[vdW-DF3-opt1] CdPb3SSe2Te [Cm]: calculated direct gap Eg,dir = 1.190 eV
[HSE03+SOC] AlC2W2Zr3 [P3m1]: calculated energy band gap = 0.00 eV
[optPBE-vdW] Ag2AsBiO6 [C2], +2.4% strain applied along the [100] axis: min. optical phonon freq. at Γ (imag. as negative) = 61.68 1/cm
[DFT-PBEsol] Cs2ZnF5 [P4/mmm], -2% biaxial strain in the (001) plane (remark: without LO-TO splitting): top zone-centre optical mode = 466 1/cm